| compound | symmetry | case | functional | distance from the Ce atom to its nearest neighbour, N (charge -1) [Å] | displacement of the Ce atom from the lattice site (charge -1) [Å] | distance from the Ce atom to its nearest neighbour, N (charge -2) [Å] | displacement of the Ce atom from the lattice site (charge -2) [Å] |
|---|---|---|---|---|---|---|---|
| Al7BN8 | Cm, #8 | Ce_Al, ordered compound, not a random alloy, Wyckoff site 4b, 4 × N at d_avg = 1.90 Å | r²SCAN | 2.23 | 0.25 | 2.26 | 0.23 |